Simulation summary

PdBi2MnO6 (R3), Cr substituting for Mn, 1 in 4 by HSE06 (remark: not the ground state) -> largest spin moment on one atom 3.459 μB
pyrite-type magnesium peroxide, Co_{Mg} center, site fraction 1/16 by PBEsol+U -> net spin moment of the cell 3 μB, largest spin moment on one atom 2.663 μB
KTe (P63/mmc), Sb substituting for Te, 1 in 16 by HLE16 -> net spin moment of the cell 1 μB, largest spin moment on one atom 0.363 μB
HfSn₄S₆Se₄ (P3m1) by HSE06+D3(BJ) -> calculated widest gap near the Fermi level 0.984 eV, calculated gap between filled and empty levels 0.984 eV